1. substrate-free HfO2 film 6 cation layers thick, cut parallel to the (001) plane of the monoclinic P21/c crystal, unpassivated slab, 2×1 in-plane supercell, 2 Lu in place of Hf and 1 missing O per 53 Å², dopants in the second cation plane: r2SCAN+rVV10 (remark: not checked against measurements; includes a move of the O vacancy to the surface) ⟨ECoN⟩ of Lu 6.15, mean distance from Lu to its bonded neighbours 2.199 Å, average Bader charge on the lutetium atoms 2.10 e, min. Lu–Lu pair distance 3.33 Å, separation of the closest Lu–V_O pair 3.85 Å, avg. bond-vector change (far from dopants) 0.02 Å